DFT results

| compound | symmetry | theory | result |
|---|---|---|---|
| K2PbSnBr6 | R3 | r2SCAN+rVV10 shifted to the HSE06 gap | n_∞ 2.06; electronic part of the relative permittivity (ε_el) 4.25; refractive index n (λ = 589 nm) 2.23; long-wavelength birefringence 0.024; Δn at 589 nm 0.035; photon energy hν at the 1 per micron onset of direct absorption 2.65 eV |
| C18H12N2O6 | P-1 | r2SCAN+rVV10 shifted to the HSE06 gap | n_∞ 1.88; electronic part of the relative permittivity (ε_el) 3.53; refractive index n (λ = 589 nm) 1.99; long-wavelength birefringence 0.531; Δn at 589 nm 0.695; reciprocal dispersive power 8.6 |
| Au2SnF8 | P-1 | r2SCAN+rVV10 shifted to the HSE06 gap | n_∞ 1.86; electronic part of the relative permittivity (ε_el) 3.45; refractive index n (λ = 589 nm) 1.95; long-wavelength birefringence 0.502; Δn at 589 nm 0.661; photon energy hν at the 1 per micron onset of direct absorption 3.14 eV |
| TbOAt | P4/nmm | r2SCAN+rVV10 shifted to the HSE06 gap | n_∞ 2.27; electronic part of the relative permittivity (ε_el) 5.14; refractive index n (λ = 589 nm) 2.36; long-wavelength birefringence 0.150; Δn at 589 nm 0.180; reciprocal dispersive power 19 |
| MnSc2VO6 | P1 | r2SCAN+U shifted to the HSE06 gap | n_∞ 2.22; electronic part of the relative permittivity (ε_el) 4.93; refractive index n (λ = 589 nm) 2.38; long-wavelength birefringence 0.198; Δn at 589 nm 0.321; photon energy hν at the 1 per micron onset of direct absorption 2.56 eV |
| KTl2WCl8 | P2/m | r2SCAN+U+rVV10 shifted to the HSE06 gap | n_∞ 2.25; electronic part of the relative permittivity (ε_el) 5.07; refractive index n (λ = 589 nm) 1.73; long-wavelength birefringence 0.561; Δn at 589 nm 0.685; photon energy hν at the 1 per micron onset of direct absorption 1.38 eV |
| C10H16BrCuN4S2 | C2/c | r2SCAN+rVV10 shifted to the HSE06 gap | n_∞ 1.77; electronic part of the relative permittivity (ε_el) 3.13; refractive index n (λ = 589 nm) 1.81; long-wavelength birefringence 0.116; Δn at 589 nm 0.143; reciprocal dispersive power 23 |
| C11H20N2O2 | Pc | r2SCAN+rVV10 shifted to the HSE06 gap | n_∞ 1.57; electronic part of the relative permittivity (ε_el) 2.47; refractive index n (λ = 589 nm) 1.59; long-wavelength birefringence 0.102; Δn at 589 nm 0.110; reciprocal dispersive power 57 |